DFT results

According to B1WC, Cu substituting for Zn (site 3 of 3) in Zn3Mo2O9 in P21/m (1 in every 6 substituted) (remark: doubtful) has a calculated largest energy gap near the Fermi level of 2.834 eV.
At the HSE06 level, As substituting for S (next to 3 Sc and 3 Y) in YSc3C2S2 in P3m1 (12.5% As) shows a calculated highest occupied to lowest unoccupied eigenvalue gap of 0.000 eV.
According to PET-MAD-S 1.6 (machine-learned potential), SrMgAg2Zn2 in P-3m1 has an atomic volume of 22 Å³ per atom.
At the PBEsol+D3 level, Ge substituting for P (site 2 of 4) in a sheet of SiP2 (1 in every 32 substituted) shows a net spin magnetization integrated over the cell of 0.999 μ_B and a maximum local spin moment of 0.117 μ_B.